Simulation summary

Task: estimate the DFT (PBEsol) result for tetragonal Li2BeSnSe4 (I-4) (1.5 GPa).
Answer: calculated minimum direct band gap 1.888 eV

Q: What does r2SCAN50 give for monoclinic SbSe2 (C2/m) (under biaxial strain of +3% in the (001) plane, other dimensions fixed)?
A: The calculated minimum direct band gap is 3.434 eV.

Task: estimate the DFT (PBEsol) result for orthorhombic Ca3CdO4 (Pmmm).
Answer: calculated minimum direct band gap 2.597 eV

Task: estimate the DD-r2SCANH result for triclinic Zn2HgS3 (P1).
Answer: calculated minimum direct band gap 2.148 eV